tin substituting for germanium in a free-standing black-phosphorus-like puckered GeS monolayer by rev-vdW-DF2 (remark: not checked against measurements) => formation energy when neutral (from α-Sn and diamond-structure Ge) -0.33 eV
beta-gallium(III) oxide, N(O), 4-coordinate O site, mean O–Ga bond length 2.01 Å, spin-only moments 1 μB (charge 0) and 0 μB (charge -1), charge 0 in a higher-lying local minimum by HSE (remark: such values missed their lab check) => emission width at 0 K (electron capture at charge 0) 0.59 eV
O-deficient site (V_O) with 2 H added, close to the a-HfO2/a-InGaZn4O7 interface, d_int = 1.8 Å (in a-InGaZn4O7, from interface #1) by HISS (remark: one site in one model; a lower structure may be missing; the passivant doesn't stay bonded at the defect; not checked against measurements) => binding energy (positive if bound) relative to 2 free H atoms (Fermi level at the VBM of amorphous InGaZn4O7) 11.76 eV, binding energy (positive if bound) relative to 2 free H atoms (Fermi level at mid-gap of amorphous InGaZn4O7) 8.36 eV, binding energy (positive if bound) relative to 2 free H atoms (Fermi level at the CBM of amorphous InGaZn4O7) 4.97 eV
bare Ru(0001), O atom (in C5H7CuO2; bonded to C and Cu) of the adsorbed product of the step Cu(acac)2 → Cu(acac)* + acac*, coverage 0.99 per nm² by RPBE ΔSCF on r2SCAN+rVV10 geometries (remark: its lab check passed, but had no case like this; the product may have lower forms) => core-level O 1s binding energy (from the Fermi level, calibrated to one measured line) 531.10 eV
interstitial oxygen in amorphous indium gallium zinc oxide (In:Ga:Zn = 3:2:1), where at net charge 0 the defect is a peroxide dumbbell, its two O ends bound to In at 2.12/2.18 Å and 2.19/2.25 Å respectively by DD-PBE0 (remark: a learned potential made the glass; not checked against measurements, and a related check on crystals missed; one site in one model) => transition level below conduction band (0/-2) 0.97 eV, transition level above valence band (0/-2) 2.28 eV
gas-phase reaction As(OH)2 → As(OH) + OH by a collision-limit estimate on ωB97M-V//PBE0-D3(BJ) (remark: not checked against measurements) => log10 of an upper bound on the high-pressure rate constant in s⁻¹ (200 °C) -21.4, log10 of an upper bound on the high-pressure rate constant in s⁻¹ (300 °C) -14.8, log10 of an upper bound on the high-pressure rate constant in s⁻¹ (400 °C) -10.1
R-type (parallel) bilayer InSe with the stacking sequence AbbA BccB, with -2% biaxial strain applied, stacking notation starts at the bottom, capitals mark anions by HSE06 on r2SCAN+rVV10 geometries (remark: not checked against measurements) => valence band maximum relative to the vacuum above (at 0.19 of the way from Γ to K) -6.293 eV, share of the valence band maximum on layer 1 from the bottom 50 %, share of the valence band maximum on layer 2 from the bottom 50 %, conduction band minimum relative to the vacuum above (at Γ) -4.044 eV, share of the conduction band minimum on layer 1 from the bottom 49 %, share of the conduction band minimum on layer 2 from the bottom 51 %
hydroxylated monoclinic ZrO2 (-111) surface with a bridging OH density of 4.5 nm⁻², reaction [C4H9S]* + MoCl5 → Cl* + [C4H9S]MoCl4 at a full inhibitor layer of butanethiol (bound by BuSH + OH* → C4H9S* + H2O; 3.0 per nm²), less one molecule per cell,, supercell area 1.33 nm², p_gas = 10 Pa by transition-state theory on optB88-vdW//r2SCAN+rVV10 (remark: not checked against measurements; no saddle was found; the products lie above the transition state; with estimated vibrations) => log10 of the reaction probability per collision (400 °C) 0.0
CH2CCH2 adsorbate on Mo(321) by detailed balance with unit sticking on rev-vdW-DF2 (remark: this method missed its lab check on binding energies) => log10 of the desorption rate constant in s⁻¹ (200 °C) -15.0, log10 of the desorption rate constant in s⁻¹ (300 °C) -9.3, log10 of the desorption rate constant in s⁻¹ (400 °C) -5.3
β-silicon nitride, (C(N)–Ge(Si)) defect complex, charge 0, spin 1/2, on the N site with 3 Si at a mean 1.73 Å, about Cs symmetry, nucleus: N with 3 Si at 1.74 to 1.75 Å, 2.84 Å from the atom with the most spin, mean of 2 alike by HSE => isotropic ¹⁴N hyperfine coupling a 7.53 MHz, axial ¹⁴N hyperfine coupling b (A∥ = a + 2b) 3.52 MHz, quadrupole coupling eQVzz/h of ¹⁴N -1.94 MHz, field-gradient asymmetry η 0.01, net spin on the atom (in its Voronoi cell) 0.063 electrons, net s spin on the atom (in its PAW sphere) 0.003 electrons
gallium nitride, Fe(i), lowest-energy configuration for each charge state by DD-r2SCAN (remark: not checked against measurements) => transition level above valence band (+2/+1) 2.00 eV, pressure coefficient of the transition level's height above the valence band (+2/+1) -7 meV/GPa, pressure coefficient of the transition level's depth below the conduction band (+2/+1) 44 meV/GPa
Ge–H bond scission by OH⁻(aq) in the SiGe model cluster Ge(SiH3)(OH)2–H, explicit solvation by 3 further H2O, 1 mol dm⁻³ etchant, by an associative mechanism by ωB97M-V/C-PCM//B3LYP-D4 (remark: this method missed its lab check; ωB97M-V's barriers for Ge and SiGe are far above those from measured etch rates) => Gibbs energy barrier at 25 °C (largest rise from the reactants or any minimum reached first) 77.7 kJ/mol, log10 of the Eyring rate per bond in s⁻¹ (25 °C, 1 mol/L of etchant) -0.8
elementary step H2O* + * → OH* + H* on Mo5Si3(110) with Si termination by optB88-vdW//rev-vdW-DF2 (remark: not checked against measurements) => reaction energy (each species adsorbed separately) -1.12 eV
t-Hf0.5Zr0.5O2:Sc (P42/nmc) with 6.25% Sc on the cation sublattice and 1.56% charge-compensating V_O on the O sublattice, polar-phase (001) in-plane lattice, ε_∥ = -3%, this phase in its lowest-energy epitaxial orientation, single quasirandom Hf15Zr15Sc2O63 supercell by r²SCAN (remark: the same calculation in r2SCAN+rVV10 missed its lab check) => energy relative to the polar Pca21 film 3.6 meV per formula unit
TiN(111) with a full monolayer of O at the next-layer N lattice sites and 1/3 ML H bonded to O, reaction O-H* + Mo(NMe2)4 → O-Mo(NMe2)3* + HNMe2 (Mo(NMe2)4 = tetrakis(dimethylamido)molybdenum), 0.93 nm² supercell by rev-vdW-DF2//r2SCAN+rVV10 (remark: r2SCAN+rVV10 missed its lab check on barriers; from a constrained structure, not a true saddle) => transition-state energy (relative to the separated reactants) -0.85 eV
isolated neutral Ti–V atom pair, state: lowest found, energy reference: free atoms by scalar-relativistic CCSD(T) (remark: not checked against measurements) => interaction energy (0.25 Å apart) 5981.0 eV, interaction energy (0.3 Å apart) 3876.4 eV, interaction energy (0.35 Å apart) 2594.6 eV, interaction energy (0.4 Å apart) 1804.0 eV, interaction energy (0.45 Å apart) 1302.8 eV, interaction energy (0.5 Å apart) 970.7 eV
hydroxylated w-ZnO(0001) with a bridging OH coverage of 5.6 nm⁻², surface Zn atom (bonded to 3 O, and to O of the adsorbate; 1.3 Å below the adsorbate-free surface's top heavy atom) beside intact adsorbed EtOH, at a coverage of 0.92/nm² by PBEsol ΔSCF on r2SCAN+rVV10 geometries (remark: the slab has an unscreened polarization field; the slab's own field lowers the top's lines by roughly 0.2 eV against the substrate's; at best metastable, as a reacted form is lower; a bond of the surface opens) => core-level Zn 2p3/2 binding-energy shift (relative to the substrate's own line) 0.40 eV
titanium aluminide (space group P4/mmm, No. 123), freestanding 0.92-nm-thick (111)-oriented thin film, orientations relative to the four-atom cell axes, thickness of 4 atomic planes, conduction along [1-10] at 300 K by RPBE on rescaled r2SCAN geometries (remark: not checked against measurements; functionals differ widely on its moments) => ballistic conductance per width 6.44 G₀/nm, ballistic conductance per cross-sectional area 0.533 ×10¹⁵ S/m², ratio to the bulk's ballistic conductance per area 0.633, ratio to the bulk's conductivity (at the same constant relaxation time) 0.411, share of the ballistic conductance in the majority spin channel 44 %
clean NiAl(110) slab, Cl atom (bonded to Si; one of 2 alike) of intact adsorbed SiH2Cl2, at a coverage of 1.08/nm² by r2SCAN ΔSCF on r2SCAN+rVV10 geometries (remark: not checked against measurements; partly dissociated, with a bond stretched by over 18%) => core-level Cl 2p3/2 binding-energy shift (relative to Cl bonded to Si in gaseous SiH2Cl2, after adding the adsorbate-free surface's work function) -2.44 eV, initial-state part of the Cl 2p3/2 shift (relative to Cl bonded to Si in gaseous SiH2Cl2, after adding the adsorbate-free surface's work function) 0.12 eV, final-state (screening) part of the Cl 2p3/2 shift (relative to Cl bonded to Si in gaseous SiH2Cl2, after adding the adsorbate-free surface's work function) -2.56 eV
tetragonal (P42/nmc) ZrO2 with C on 6.25% of the cation sites, stress-free, one quasi-random Zr30C2O64 cell by r²SCAN (remark: the same calculation in r2SCAN+rVV10 missed its lab check; the tetragonal cell is distorted, and is tetragonal only on average) => energy relative to the polar Pca21 phase 9.6 meV per formula unit
titanium disilicide (space group Cmcm, No. 63), freestanding nanowire (growth direction [001], diameter 0.55 nm), 6-atom Ti2Si4 repeat unit by PBEsol on rescaled r2SCAN geometries => density of states at the Fermi level 0.584 states/(eV atom)
oxygen interstitial in an amorphous HfO2 capacitor stack with Ru(0001) electrodes, within the electrode, d = 3.5 Å from interface 1, 10.5×10¹³ cm^-2 by LAK (remark: one site in one model) => Bader charge of the O atom -1.02 e
amorphous InGaZnO4 of low density (4.75 g/cm³), Ga atom (bonded to 4 O at 1.82 to 1.86 Å), defect-free, quenched sample 8 by LAK on r2SCAN geometries (remark: such values missed their lab check; a learned potential made the glass) => quadrupole coupling C_Q of ⁷¹Ga -8.6 MHz
polar orthorhombic (Pca21) Hf0.5Zr0.5O2 with Ni on 6.25% of the cation sites and compensating vacancies on 3.12% of the O sites, zero external stress, single Hf15Zr15Ni2O62 SQS cell, concerted ferroelectric switching via tetragonal geometry by LDA (remark: not checked against measurements; the tetragonal structure is distorted) => switching barrier 44.2 meV per formula unit, energy of the reversed state relative to the start, with the dopants left in place 11.4 meV per formula unit